Computed values

1. barium palladium tin phosphide BaPd4SnP2 (space group No. 123), point defect Pd_Sn^{0}, cell size N_atoms = 32: HSE06 density of states within about 0.4 eV of the Fermi level 0.429 states/eV per atom